Hf0.75Mo0.25O2 (P21/c), random-alloy phase
functional: r²SCAN
average sphere-integrated spin moment magnitude per Mo atom: 1.04 μ_B